First-principles data

rhombohedral Ca3RhZn8 (R3m) by DFT (r2SCAN) → atomic volume 17 Å3/atom
monoclinic CaCu2F6 (C2/m) by r2SCAN+U → copper 3d occupation number per atom 9.1, VBM-referenced center of mass of the occupied Cu 3d partial DOS -2.63 eV, fluorine 2p occupation number per atom 5.8, VBM-referenced center of mass of the occupied F 2p partial DOS -2.80 eV
hexagonal CeHS (P63/mmc) by DFT (r2SCAN) → EFG V_zz (H) -0.42 ×10²¹ V/m², η_Q(H) 0.00, magnitude of the H quadrupole coupling constant 0.029 MHz, frequency of the uppermost H NQR line 0.022 MHz, EFG V_zz (S) 0.81 ×10²¹ V/m², η_Q(S) 0.28
tetragonal Pd12CuAu3 (P4/mmm) by DFT (r2SCAN) → mean atoms-in-molecules (AIM) basin volume for Pd 15.1 Å³, mean atoms-in-molecules (AIM) basin volume for Cu 11.2 Å³, mean atoms-in-molecules (AIM) basin volume for Au 17.1 Å³
orthorhombic K2SrBr4 (Pbam) by r2SCAN + spin-orbit coupling → energy separation of the spin-split valence bands 0.00 meV, valence-band spin-splitting coefficient α 0.00 eV Å, spin-splitting energy ΔE (CB) 0.00 meV, conduction band spin splitting parameter α_c 0.00 eV Å
monoclinic PtV2Te6 (C2/m) by hybrid DFT (HSE06) → maximum absolute local magnetic moment on V (atomic-sphere integration) 1.46 μB
monoclinic Ba5PbS6 (C2/m) by r2SCAN+rVV10 → elastic stiffness constant C46 13.6 GPa
monoclinic Sr4Rh3C5 (C2/m) by DFT (r2SCAN) → real dielectric function ε_1(633 nm) 5.2, optical dielectric constant (imaginary part, 633 nm) 8.0
monoclinic Ta6W3Ru (P21/m) by DFT (r2SCAN) → average net Bader charge per Ta atom 0.60 e, average net Bader charge per W atom -0.75 e, average net Bader charge per Ru atom -1.33 e
orthorhombic Y2Rh3Ir2B4 (Fmmm) by DFT (r2SCAN) → EFG V_zz (Y) -6.80 ×10²¹ V/m², η_Q(Y) 0.85, EFG V_zz (B) 0.68 ×10²¹ V/m², η_Q(B) 0.70, magnitude of the B quadrupole coupling constant 0.665 MHz, frequency of the uppermost B NQR line 0.358 MHz
cubic Zn16Al13 (I-43m) by DFT (r2SCAN) → imaginary part of the interband dielectric function at 0.5 eV 308, imaginary part of the interband dielectric function at 0.75 eV 190, imaginary part of the interband dielectric function at 1 eV 111, imaginary part of the interband dielectric function at 1.25 eV 75, imaginary part of the interband dielectric function at 1.5 eV 56, imaginary part of the interband dielectric function at 2 eV 27
A15 V3Ge by DFT (r2SCAN) → CIELAB lightness 82, a* coordinate in CIELAB color space 1, CIELAB b* 1, C* 1
monoclinic LaSiF7 (P21/m) by DFT (r2SCAN) → atomic volume 13 Å3/atom
orthorhombic Ca3Zn2Ga3 (Cmcm) by DFT (r2SCAN) → imaginary part of the interband dielectric function at 3 eV 9.2, imaginary part of the interband dielectric function at 5 eV 4.7
monoclinic Th(SO4)2·9H2O (P21/m) by r2SCAN+rVV10 → EFG V_zz (Th) 8.56 ×10²¹ V/m², η_Q(Th) 0.32, magnitude of the Th quadrupole coupling constant 644 MHz, frequency of the uppermost Th NQR line 190 MHz, EFG V_zz (S) 1.15 ×10²¹ V/m², η_Q(S) 0.60
monoclinic CaTa2O3(PO4)2 (C2/c) by DFT (r2SCAN) → convex hull distance ΔE_hull 0.0 meV/atom, atomisation energy per atom 6.46 eV atom⁻¹, calculated density 5.05 g/cm^3, formation energy E_f calculated with spin–orbit coupling (SOC) -2.953 eV atom⁻¹
rhombohedral Sr6YGa(BO3)6 (R-3) by GW (G0W0 from r2SCAN) → computed energy gap 7.7 eV
tetragonal Ba2Au3InBi4 (P-4m2) by r2SCAN+rVV10 → bare plasma frequency ω_pl 4.18 eV, r.m.s. Fermi speed 8.40 ×10⁵ m/s, bulk resistivity × electron mean free path 24.8 ×10⁻¹⁶ Ω m², lowest Drude plasma frequency 1.20 eV, ħω_p (max) 5.05 eV, product of resistivity and electron mean free path along the most favourable axis 17.2 ×10⁻¹⁶ Ω m²
Ti2CTe (R3m) by DFT (r2SCAN) → atomic volume 15 Å3/atom
SrCa2La (R-3m) by DFT (r2SCAN) → d_NN(Ca–La) 3.93 Å, shortest Sr–Sr distance 3.95 Å
TlEu(CO3)2 (C2/c) by DFT (r2SCAN) → net magnetic moment μ 0.6 μ_B/atom
orthorhombic Zr2NiPt (Amm2) by DFT (r2SCAN) → compression modulus 163 GPa
orthorhombic Ca2HfS4 (Cmmm) by DFT (r2SCAN) → electron effective mass along the c axis 0.27 m_0, electron m* (∥ a) 0.96 m_0, electron effective mass m_e* along the b direction 2.0 m_0
monoclinic BaEr2Si3O10 (P21/m) by DFT (r2SCAN) → EFG V_zz (Ba) 10.2 ×10²¹ V/m², η_Q(Ba) 0.19, magnitude of the Ba quadrupole coupling constant 58.4 MHz, frequency of the uppermost Ba NQR line 29.4 MHz
Zr10Al3Sb3 (P-62m) by DFT (r2SCAN) (remark: metallic, and in good metals electrons carry most of the heat) → Pugh's ductility index (B/G) 1.77, longitudinal sound velocity v_L 5.52 km/s, transverse sound velocity 3.13 km/s, average acoustic velocity 3.48 km/s, Debye temperature θ_D 372 K, κ_min 0.84 W m-1 K-1
tetragonal Bi2Cu2HfO4S2 (I4/mmm) by hybrid DFT (HSE06) → computed energy gap 1.4 eV
tetragonal VNiZn (I4mm) by DFT (r2SCAN) → atomic volume 12 Å3/atom
brannerite-type magnesium metavanadate by DFT (r2SCAN) → d_NN(V–O) 1.65 Å, d_NN(Mg–O) 2.03 Å
monoclinic Ca2NiSi2 (C2/m) by DFT (r2SCAN) → formation energy from the elements -0.6 eV atom⁻¹
tetragonal La2Pd3InSi4 (P-4m2) by DFT (r2SCAN) → formation energy from the elements -0.8 eV atom⁻¹
monoclinic YMnF7 (P21/c) by r2SCAN+U shifted to the HSE06 gap → direct absorption onset at α = 1 μm⁻¹ 5.34 eV, computed onset–gap separation (E_onset − E_gap) 0.18 eV, direct absorption onset at α = 10 μm⁻¹ 5.94 eV, direct absorption coefficient at 589 nm 0.00 per μm, maximum theoretical PV efficiency for a 0.5-micrometer-thick absorber (direct absorption only) 0.0 %
rhombohedral UHI2 (R3m) by hybrid DFT (HSE06) → computed energy gap 2.0 eV